Computed values

| Compound | Space group | Case | Method | Remark | Result | experiment |
|---|---|---|---|---|---|---|
| Ge₂Sb₂Te₅ | Cm, No. 8 | (010) slab, film thickness 12.0 Å | DFT-HSE06 | - | theoretical band gap Eg 0.82 eV | bulk Ge2Sb2Te5 (amorphous): optical gap 0.7 eV (optical absorption) |
| Pd₂Si | I4/mmm, No. 139 | neutral silicon self-interstitial, Si-rich chemical potentials, 24 atoms per supercell, biaxial ε∥ = +1.5% in (001) | DFT (LDA) | doubtful: it includes the strain energy of another functional's geometry | formation enthalpy 0.83 eV | - |
| Cu₂NiPt | Cm, No. 8 | (010) slab, film thickness 6.6 Å | EAM (force field) | - | specific surface energy 2.36 J/m2 | - |
| Ni₃Co | P6₃/mmc, No. 194 | - | MEAM (force field) | - | volume per atom 11.0 A^3/atom | - |
| A15 SnNb₃ | - | neutral tin vacancy, 32-site supercell, μ_Sn at the Sn-rich limit | DFT-r2SCAN | doubtful: it includes the strain energy of another functional's geometry | formation enthalpy 4.63 eV | - |
| GeSi4 | R3m | neutral Si vacancy (site 7 of 8), 30-atom cell | DFT-PBEsol | - | average outward breathing displacement of the defect's nearest neighbours -0.382 Å; largest displacement of a host atom 0.739 Å | - |
| zinc-blende ZnTe | - | lithium substitutional on zinc, 1 out of 16 | DFT-PBE | - | a-axis length 6.177 Å; ⟨dNN⟩ (dopant site, 4-fold coordination) 2.689 Å; relative change in volume per atom -0.125 % | - |
| ZnCd₅O₆ | P-3m1, No. 164 | neutral oxygen vacancy (site 3 of 3), 36 atoms per supercell, pure elements as reference | DFT (LDA) | - | formation enthalpy 3.57 eV | - |